* LiLaSbH (space group P4/nmm): r²SCAN magnitude of the La quadrupole coupling constant 38.4 MHz, highest La NQR frequency 8.24 MHz, EFG tensor eigenvalue V_zz for Sb 5.79 ×10²¹ V/m², electric field gradient asymmetry η at the antimony nucleus 0.00, magnitude of the Sb quadrupole coupling constant 76.0 MHz, highest Sb NQR frequency 22.8 MHz
* Yb4As2O (space group I4/mmm, no. 139): r²SCAN solar absorptance at zero transmittance 66 %, T_lum (film thickness 10 nm) 64 %, hyperbolic spectral bandwidth Δ(ħω) 0.00 eV, mean interband ε″ (800–2500 nm) 15
* CaGa2I6 (space group R3): r2SCAN+rVV10 stiffness coefficient c11 25.2 GPa, stiffness coefficient c12 6.6 GPa, stiffness coefficient c13 4.0 GPa, stiffness coefficient c33 18.6 GPa, stiffness coefficient c44 5.3 GPa, stiffness coefficient c14 0.0 GPa
* In4Pd4Ba3 (space group Immm, no. 71): r²SCAN 450 nm reflectance 53 %, 550 nm reflectance 44 %, 633 nm reflectance 53 %, 650 nm reflectance 54 %
* NiNbP (space group Pnma, no. 62): r²SCAN 450 nm reflectance 49 %, 550 nm reflectance 49 %, 633 nm reflectance 50 %, 650 nm reflectance 50 %
* SnInLiCl6 (space group P-31c, no. 163): r2SCAN+rVV10 volume per atom 24.8 Å3/atom
* Co12Er2P7 (space group P-6, no. 174): r²SCAN heat of formation -0.74 eV per atom
* Ca5Au6Zn (space group Immm): r²SCAN avg. Bader vol. (Ca) 13.6 Å3, avg. Bader vol. (Au) 30.6 Å3, avg. Bader vol. (Zn) 14.5 Å3